Calculated properties

monoclinic HfO2, F–Nb complex (F_O–Nb_Hf), charge +1, spin 1/2, on the O site with 3 Hf at a mean 2.08 Å, about C1 symmetry, nucleus: Hf with 7 O at 2.04 to 2.28 Å, 3.47 Å from the atom with the most spin by DD-PBE0 on HSE06 geometries (remark: hardly checked against measurements for such a metal; the isotropic part lacks core polarization) → isotropic ¹⁷⁷Hf hyperfine coupling a 7.88 MHz, axial ¹⁷⁷Hf hyperfine coupling b (A∥ = a + 2b) 0.34 MHz